{"compound": "ZnCuO₂", "space_group": "P3m1", "method": "MACE-MPA-0 (machine-learned potential)", "volume [Å3/atom]": 12.1}
{"compound": "SnS₂ (tin disulfide)", "system": "atomically thin sheet, two layers, parallel, S over Sn", "method": "HSE06+D3(BJ)", "calculated energy band gap [eV]": 2.18}
{"compound": "PtO₂ (platinum dioxide)", "system": "atomically thin sheet, two layers, turned 180°, O over a deeper O", "method": "HSE06@PBE", "calculated energy band gap [eV]": 3.04}
{"compound": "HfSSe", "system": "sheet", "method": "rSCAN", "remark": "doubtful", "E_vac − E_CBM [eV]": 5.08}
{"compound": "Sb₂SSeTe", "system": "atomically thin sheet", "method": "PBE+D3(BJ)", "remark": "doubtful", "E_vac − E_CBM [eV]": 4.89}
{"compound": "TiZrCl₂F₂", "space_group": "P-6m2", "system": "1 + 1 superlattice", "method": "SevenNet-l3i5 (machine-learned potential)", "maximum phonon frequency at Γ (simulation cell) [cm⁻¹]": 432.7}
{"compound": "Zn₄TeSeS₂", "space_group": "Pm", "system": "2 + 2 superlattice", "method": "PBEsol", "volume [Å3/atom]": 22.1}
{"compound": "NbTiC", "space_group": "P3m1", "method": "PBE", "volume [Å3/atom]": 13.6}